When a surface Ru atom (bonded to 9 Ru, and to Cl and Si of the adsorbate; 1.2 Å below the adsorbate-free surface's top heavy atom) beside reacted SiH3Cl (split into ClHSi (on O and Ru) and 2 × H (on Ru)) on Ru(0001) surface with a 1/4 ML p(2×2) oxygen adlayer in hcp hollow sites (surface concentration Γ = 0.99 nm⁻²) is calculated with PBEsol ΔSCF on r2SCAN+rVV10 geometries (remark: its lab check passed, but had no case like this; other products may be lower), the ruthenium 3d5/2 electron binding energy below the Fermi level after calibration against a single experimental peak is 279.76 eV and the XPS chemical shift of Ru 3d5/2 from the substrate component is -0.23 eV.